First-principles data

Crystal  Space group  System  Method  DOS within ~0.2 eV of EF [states/eV per atom]
Ag5Sn  Cmmm  (100) surface, 8.4 Å film  LDA (VWN)  0.291